DFT results

| Formula | System | Theory | Remark | Result |
|---|---|---|---|---|
| uncovered (0001) face of ruthenium | surface Ru atom (bonded to 9 Ru, and to Si of the adsorbate; level with the adsorbate-free surface's top heavy atom) beside reacted SiCl4 (split into Cl3Si (on Ru) and Cl (on Ru)), θ = 0.99 nm⁻² | r2SCAN+rVV10 | other products may be lower | Ru-Ru bond length (min) 2.58 Å; Ru-Ru bond length (max) 2.75 Å; interatomic distance of the Ru-Si bond (substrate to adsorbate) 2.29 Å |
| vacant O site near the interface of (001)-oriented monoclinic HfO2 on amorphous SiO2 | distance from interface 1 into m-HfO2: 2.5 Å, site bonded to 4 hafnium atoms | HISS | one site in one model; the same calculation in HSE06 missed its lab check | CTL (+2/0) relative to the m-HfO2 VBM 4.13 eV; CTL (0/-1) relative to the m-HfO2 VBM 5.83 eV; CTL (-1/-2) relative to the m-HfO2 VBM 6.29 eV |